First-principles data

ZrTiO4 (C2/m), (100) surface, 5.1 Å film by GGA-PBEsol → surface energy γ 1.19 J m⁻²
scandium indium gallium oxide (ScInGa2O6) (P-3m1, trigonal), V_{Ga}⁰, 30-atom cell, chemical potentials of the pure elements by GGA-PBEsol → E_form 9.60 eV
L10 iron palladium, Pd_{Fe}⁰, 32-atom supercell at +1.2% (001) epitaxial strain by GGA-PBE → average outward relaxation of the first-neighbor shell around the defect 0.031 Å, maximum displacement of a host atom from its unrelaxed position 0.044 Å
brucite MgH2O2 (P-3m1), sheet, 1 layer by PBE+D3(BJ) → cleaving energy 0.59 J m⁻²
PtZnAl4 (I422), (100) surface, 12.3 Å film by GGA-PBE (remark: doubtful) → near-Fermi-level density of states (DOS, window half-width ≈ 0.2 eV) 0.428 states/eV per atom
AlGaIn4Se3Te3, isolated sheet by r²SCAN → mean nearest-neighbor separation 2.591 Å, z_max − z_min of the atomic positions 5.485 Å, lattice parameter a 7.106 Å, lattice parameter b 12.32 Å, mean bond length at the In site for 4-fold coordination 2.753 Å, mean bond length at the Al site for 4-fold coordination 2.577 Å
AlBN2 (Cm, monoclinic), (010) facet, 6.8 Å thick by HSE06@PBE → ionisation energy 5.46 eV
NbMoS4 (P-6m2), W substituting for Nb, under +3% of biaxial strain in the (0001) plane, 1 in 4 by revPBE (remark: doubtful: it includes the strain energy of another functional's geometry) → energy of substitution 0.75 eV
intermetallic CoCuSn2 (P-3m1, trigonal) by GGA-PBEsol → lattice parameter a 3.980 Å, cell length c 5.037 Å
InAl2P3 (P3m1), (11-20) surface, 4.0 Å film by r²SCAN → mean nearest-neighbor separation 2.321 Å, slab thickness between the outermost nuclei 2.670 Å, shortest nearest-neighbor distance 2.280 Å
intermetallic BiPd (P6_3/mmc, hexagonal), Pd_{Bi}⁰, supercell size: 32 atoms by GGA-PBE → near-Fermi-level density of states (DOS, window half-width ≈ 0.4 eV) 0.514 states/eV per atom
CCr2NNb2 (P4mm, tetragonal) by GGA-PBEsol → volume per atom 11.1 Å³ per atom
wurtzite boron phosphide, Te_{P}, substituted fraction x = 1/18 by SevenNet-l3i5 (machine-learned potential) → energy of substitution 2.11 eV
bcc molybdenum, (110) facet, 20.1 Å thick by WC → near-Fermi-level density of states (DOS, window half-width ≈ 0.2 eV) 0.777 states/eV per atom
titanium cobalt silicide (TiCoSi) (P-62m, hexagonal), (10-10) facet, 20.9 Å thick by r²SCAN (remark: doubtful: it includes the strain energy of another functional's geometry) → surface energy γ 3.04 J m⁻²
CdMg2O8SnZn4 (P1, triclinic) by GGA-PBEsol → volume per atom 13.0 Å³ per atom